| Formula | Space group | System | Method | Result |
|---|---|---|---|---|
| NiAl$_{2}$ | #71 | - | RPBE | near-Fermi-level density of states (DOS, window half-width ≈ 0.2 eV) 0.274 states/eV per atom; mean Fermi speed 7.753 10⁵ m/s |
| RhAl3 | Pm-3m | +2% uniaxial strain along [111], other dimensions held | revTPSS | near-Fermi-level density of states (DOS, window half-width ≈ 0.2 eV) 0.316 states/eV per atom; mean Fermi speed 6.135 10⁵ m/s; energy relative to the unstrained structure 3.646 meV per atom; uniaxial stress σ (positive in tension) 4.011 GPa |